* tetragonal Na2HgSe2 (I4/mmm, #139), (100) facet, t_film = 10.6 Å: DFT (PBEsol) calculated bandgap 0.28 eV